DFT results

## Si(OH)3-NH2 cluster model of silicon nitride at the second transition state of NH3-mediated Si–N bond hydrolysis in water, 3 further explicit waters, etchant at 1 mol/L, associative path; at this point: H transfer
ωB97M-V/SMD//B3LYP-D4 results
Wiberg bond index of the Si–N bond to the leaving group: 0.38
IAO net charge q(Si) of the central atom: 1.83 e
IAO partial charge of the leaving nitrogen atom: -0.76 e

## W(110) (clean surface), reaction Ru(tmm)(CO)3 → Ru(tmm)(CO)2* + CO* (Ru(tmm)(CO)3 = tricarbonyl(trimethylenemethane)ruthenium) at a full inhibitor layer of (dimethylamino)trimethylsilane (bound by SiMe3(NMe2) → SiC5H14N* + ½ H2; 2.0 per nm²), surface cell area 1.48 nm²
optB88-vdW//r²SCAN+rVV10 results
remark: not checked against measurements; the inhibitors move aside, over an unknown barrier
energy of the adsorbed products relative to the separated reactants: -2.90 eV

## alpha-quartz SiO2 (P3221), P on Si's site, charge 0, spin 1/2, about C2 symmetry, nucleus: O with 2 Si at 1.61 to 1.62 Å, 4.09 Å from the atom with the most spin, mean of 2 alike
r²SCAN on HSE06 geometries results
remark: this charge is never the stable one
¹⁷O quadrupole coupling constant: -4.81 MHz
integrated spin magnetization in the atom's Voronoi volume: 0.011 electrons

## anatase TiO2 with 1 Ga for Ti and 1 P for Ti in 16 formula units, lowest arrangement found, stress-free, space group P1
r²SCAN+rVV10 results
remark: not checked against measurements
average length of the bonds to titanium: 1.938 Å
d_min of Ti bonds: 1.746 Å
Ti-site ECoN: 5.8
largest Ti displacement magnitude u_max from ideal positions: 0.18 Å
average length of the bonds to gallium: 1.933 Å
d_min of Ga bonds: 1.853 Å

## gas-phase dissociative electron attachment e⁻ + B(SiMe3)Cl2 → B(SiMe3)Cl⁻ + Cl
ωB97M-V//ωB97X-D3(BJ) results
remark: not checked against measurements; a ground state's spin is unsure
E_th (thermochemical, 0 K): 4.53 eV

## dissociation of adsorbed CH3NC(CH3)NCH2 into adsorbed CH3NC(CH3)NCH and H on Ru(10-11)
RPBE//rev-vdW-DF2 results
remark: not checked against measurements
ΔE_rxn (species adsorbed separately): -0.54 eV

## CpH adsorbed on Al-terminated γ-TiAl(110)
detailed balance with unit sticking on optB88-vdW//rev-vdW-DF2 results
remark: the same calculation in rev-vdW-DF2 missed its lab check on binding energies
log10 of the thermal desorption rate constant k_des in s⁻¹ at 200 °C: 10.2
log10 of the thermal desorption rate constant k_des in s⁻¹ at 300 °C: 11.3
log10 of the thermal desorption rate constant k_des in s⁻¹ at 400 °C: 12.0

## S replacing Ni at the Σ7 (321) symmetric tilt boundary about [-111] in CsCl-type NiAl, A = 0.92 nm² per solute
DFT (PBEsol) results
remark: not checked against measurements
E_seg,min (from a substitutional site in bulk NiAl, negative if bound): -1.44 eV

## 4H-SiC, In_Si center, 4H phase, 1×10²⁰ cm⁻³ defects on Si h sites, charge state -1, at 300 K, within the RTA, without free-carrier scattering
r²SCAN + T-matrix and Boltzmann transport results
remark: this method missed its lab check on dopants that give free carriers; the defect's scattering is probably a little low
phonon frequency at 50% thermal conductivity accumulation: 2.6 THz
MFP below which phonons contribute 50% of the lattice thermal conductivity: 910 nm

## gas-phase reaction e + GeH3(NH2) → GeH2(NH2) + H⁺ + 2e
B2GP-PLYP-D3(BJ)//ωB97X-D3(BJ) results
remark: not checked against measurements
E_th (thermochemical, 0 K): 16.95 eV

## GaAs(110) (initially clean) + 8.9 HF(ads) per nm², removal of one surface atom as GaF3(g), 1.35 nm² supercell
RPBE//r²SCAN+rVV10 results
remark: not checked against measurements; an upper bound
energy cost of removal at the easiest site found, with any ligands abstracted from the surface: 2.61 eV

## HfCp(NMe2)3 adsorbed on hydroxylated anatase TiO2(001), with 4.7 terminal OH per nm², coverage 0.78 per nm², intact
rev-vdW-DF2//r²SCAN+rVV10 results
remark: not checked against measurements; the real surface's reconstruction is left out; at best metastable, as a reacted form is lower in r2SCAN+rVV10
adsorption energy, negative when adsorption is favourable: -0.63 eV

## nitrogen–yttrium neutral-atom pair in isolation, head-on approach along the lowest potential curve found, at the stated c.m. energy
scalar-relativistic CCSD(T) results
remark: not checked against measurements
distance of closest approach at 1000 eV: 0.4137 Å
distance of closest approach at 3000 eV: 0.266 Å

## a-InGaZnO (In:Ga:Zn = 4:2:3), 32 In atoms, defect-free, melt-quenched sample 6
r2SCAN meta-GGA results
remark: such values missed their lab check, which had only other elements; a learned potential made the glass
avg. ¹¹⁵In QCC magnitude (C_Q, all sites): 182 MHz
mean absolute ¹¹⁵In C_Q of the 3 InO4 sites: 149 MHz
mean absolute ¹¹⁵In C_Q of the 19 InO5 sites: 196 MHz
mean absolute ¹¹⁵In C_Q of the 10 InO6 sites: 164 MHz

## the aqueous cleavage of the Si-O bond of SiH3-OH by HF, 3 further explicit waters, etchant at 1 mol/L, associative path
DLPNO-CCSD(T)/CBS//B3LYP-D4 plus ωB97M-V/SMD solvation results
remark: this method missed its lab check
Gibbs free energy of activation ΔG‡ at 25 °C for the greatest climb from the reactants or any previously reached minimum: 65.8 kJ mol⁻¹
log10 of the pseudo-first-order Eyring rate constant per bond in s⁻¹ at 25 °C and 1 mol/L etchant: 1.3

## wurtzite AlN, Sb_N center, most stable configuration of each charge state
DD-r²SCAN results
remark: not checked against measurements
lowest eigenvalue of the elastic dipole tensor in charge state +1, with the Fermi level at the VBM (positive for lattice expansion): 28.9 eV
intermediate principal double-force moment of the defect (elastic dipole, positive = expansive), charge +1, Fermi level at the top of the valence band: 31.7 eV
P_1 in the +1 charge state for E_F = E_v (elastic dipole principal values ordered P_1 ≥ P_2 ≥ P_3, positive for dilatation of the crystal): 31.7 eV

## alpha-Al2O3 (R-3c), interstitial N, charge +1, spin 1, about C1 symmetry
HSE06 hybrid DFT results
remark: a lower, rearranged state exists; the ground state is unsure
spin population summed over all Al atoms: 0.06 electrons
spin population summed over all N atoms: 1.14 electrons
spin population summed over all O atoms: 0.80 electrons

## monoclinic ZrO2 (P21/c), Au on Zr's site
HSE06 hybrid DFT results
remark: spin-orbit coupling matters here, and is left out; less sure for a partly filled d or f shell; the host's gap may be too narrow
charge-state transition level (+1/-1) referenced to the VBM: 1.37 eV
charge-state transition level (+1/-1) under the CBM: 3.90 eV

## complex formation step NH3 + [Fe(NH3)5(H2O)]³⁺ ⇌ [Fe(NH3)6]³⁺ + H2O in aqueous medium
ωB97M-V/SMD//B3LYP-D4 with no outer waters results
remark: this method missed its lab check; the method's mean absolute error on like measurements is 8.1 log units
log K for binding at 25 °C: 6.3
Δ_rG⦵(25 °C): -36.1 kJ mol⁻¹

## clean Si(001)-2×1, band of the bend of GeH bonded to Ge and two Si (2 modes per cell) at the reacting site after the step SiH2Cl2(g) → SiHCl2* + H* (at the two atoms of one dimer (bare Ge and bare Ge)), 2.4 nm² cell
DFT (PBEsol) results
remark: not checked against measurements; the product may have lower forms
IR intensity per cell from the dynamic dipole normal to the surface: 0.0 km/mol

## Mo(110) with half a monolayer of O adsorbed at three-fold hollows in a (2×1) pattern, O atom (bonded to H and C, and to 2 Mo of the surface) of intact adsorbed EtOH, adsorption density 0.89 nm⁻²
r²SCAN on r²SCAN+rVV10 geometries results
atoms-in-molecules (AIM) charge on O in the ground state: -1.22 e
Q_Bader of O (final state, incl. core-hole charge): -0.83 e
ΔN_Bader of the adsorbate (core-hole state minus ground state, overestimates charge transfer): 0.36

## a-HfO2 with a surface OH coverage of 6.7 per nm², reaction O-H* + Hf(NMe2)4 → O-Hf(NMe2)3* + HNMe2 (Hf(NMe2)4 = tetrakis(dimethylamido)hafnium) at a full inhibitor layer of hexamethyldisilazane (bound by SiMe3(NHSiMe3) + H* → SiC3H9* + SiC3H11N; 2.5 per nm²), less one molecule per cell,, A = 1.19 nm², P = 10 Pa
transition-state theory on ωB97M-V//r²SCAN+rVV10 results
remark: not checked against measurements; from a constrained structure, not a true saddle; one patch of a glass that a learned potential made; the top may be a constrained point on the way into the layer; with estimated vibrations
activation energy of the reaction from the adsorbed state, from the local Arrhenius slope at 250 °C: 0.15 eV
log10 of the first-order rate constant for reaction of the adsorbed species, in s⁻¹, at 250 °C: 10.6
base-10 logarithm of the reverse rate coefficient in s⁻¹ at 250 °C: 9.6
log10 of the reactive uptake coefficient at 250 °C: 0.0

## cubic BAs, O_i center, charge-neutral
HSE06 (partly with r²SCAN force constants) + T-matrix and Boltzmann transport results
remark: the same calculation in r2SCAN missed its lab check; from a small supercell, whose images affect the defect strongly; rough, as an atom is too loosely held to be harmonic
defect concentration for a 10% reduction in lattice thermal conductivity at 300 K: 8.5e+17 cm⁻³
defect concentration for a 50% reduction in lattice thermal conductivity at 300 K: 9e+18 cm⁻³

## gaseous SnMe3(acac)⁺, doublet, cation of: (acetylacetonato)trimethyltin
ωB97X-D3(BJ) results
smallest C–Sn–O bond angle: 77 deg
maximum bond angle θ(C-Sn-O): 165 deg
θ_O-Sn-O: 88 deg